Experiment gives MgSe (zinc blende, F-43m) a band gap of 4.05 eV (300 K).
Q: What does QSGW give for rock-salt MgSe in Fm3̄m, cubic?
A: The calculated bandgap energy is 4.04 eV.